{"compound": "Na5NbP4Sr", "space_group": "Cc", "method": "r²SCAN", "mean electron mass [electron masses]": 0.99}
{"compound": "Pd2ZnAl2", "space_group": "P-3m1", "method": "r²SCAN", "elastic constant (C11) [GPa]": 200, "elastic constant (C12) [GPa]": 100, "elastic constant (C13) [GPa]": 93.9, "elastic constant (C33) [GPa]": 248, "elastic constant (C44) [GPa]": 53.2, "elastic constant (C14) [GPa]": -14.7}
{"compound": "BaMnMo2O8", "space_group": "R-3", "method": "r2SCAN+U", "mean Bader charge (Ba) [e]": 1.68, "mean Bader charge (Mn) [e]": 1.64, "mean Bader charge (Mo) [e]": 2.70, "mean Bader charge (O) [e]": -1.09}
{"compound": "Nb2RuB2", "space_group": "P4/mnc", "method": "r²SCAN", "states at the Fermi level per eV per atom of its element (Nb 4d)": 0.78, "states at the Fermi level per eV per atom of its element (Ru 4d)": 0.81, "states at the Fermi level per eV per atom of its element (B 2p)": 0.10}
{"compound": "Sr2MgAu4Al3", "space_group": "P-4m2", "method": "r²SCAN", "reflectance (450 nm) [%]": 70, "reflectance (550 nm) [%]": 69, "reflectance (633 nm) [%]": 71, "reflectance (650 nm) [%]": 71}
{"compound": "BaCuSScTe2", "space_group": "Cmcm", "method": "r2SCAN+rVV10", "quadrupole coupling size (Cu) [MHz]": 8.37, "highest NQR line (Cu) [MHz]": 4.25, "field gradient Vzz (Sc) [×10²¹ V/m²]": 0.60, "field gradient's asymmetry (Sc)": 0.70, "quadrupole coupling size (Sc) [MHz]": 3.22, "highest NQR line (Sc) [MHz]": 0.653}
{"compound": "GeRh2Ta", "space_group": "I4/mmm", "method": "r²SCAN", "unscreened plasma energy of free electrons [eV]": 4.35, "least unscreened plasma energy over polarisations [eV]": 4.17, "lowest plasmon [eV]": 17.95, "sunlight absorbed by an opaque piece [%]": 46, "daylight through a 10 nm film [%]": 20, "width of hyperbolic range [eV]": 0.00}
{"compound": "C26H32Cd2N6O12", "space_group": "P-1", "method": "HSE06", "computed least direct gap [eV]": 4.68, "computed band gap with spin-orbit coupling [eV]": 4.63}
{"compound": "CaGe2VO6", "space_group": "C2/c", "method": "HSE06", "sizes of the largest moments within atomic spheres (V) [μB]": 2.23}
{"compound": "PtSe2", "space_group": "Pbca", "expt.": "PtSe2 (1T, P-3m1): band gap = 0.62 eV (film, bilayer, scanning tunneling spectroscopy)", "method": "r²SCAN", "r2SCAN gap without the coupling [eV]": 1.01}
{"compound": "Mg2PtSi2", "space_group": "C2/m", "method": "r²SCAN", "absorption of a small sphere in water (400 to 700 nm) [μm²/μm³]": 13, "absorption of a small sphere in water (700 to 1350 nm) [μm²/μm³]": 6.9}
{"compound": "Ca2Ge7Rh12", "space_group": "P-6", "method": "r²SCAN", "remark": "metallic, and in good metals electrons carry most of the heat", "bulk over shear modulus": 2.68, "longitudinal sound speed [km/s]": 5.34, "transverse sound speed [km/s]": 2.66, "mean sound speed [km/s]": 2.99, "Debye temperature [K]": 356, "minimum lattice thermal conductivity [W/(m K)]": 0.95}
{"compound": "H4N2TeZn", "space_group": "P21", "method": "r2SCAN+rVV10", "mean Bader charge (Zn) [e]": 0.72, "mean Bader charge (N) [e]": -0.79, "mean Bader charge (H) [e]": 0.40, "mean Bader charge (Te) [e]": -0.74}
{"compound": "In2TaTi5", "space_group": "I4/mmm", "method": "r²SCAN", "net moment [μB per atom]": 0.00}
{"compound": "K4NpO5", "space_group": "P-1", "method": "r2SCAN+U", "net moment [μB per atom]": 0.00}
{"compound": "Cl8GeY2", "space_group": "C2/m", "method": "r2SCAN+rVV10", "electrons per atom (filled shells, Y 4d)": 1.6, "electrons per atom (filled shells, Ge 4s)": 2.0, "band centre from the valence band top (filled shells, Ge 4s) [eV]": -5.53, "electrons per atom (filled shells, Ge 4p)": 1.5, "electrons per atom (filled shells, Cl 3p)": 5.4, "band centre from the valence band top (filled shells, Cl 3p) [eV]": -2.75}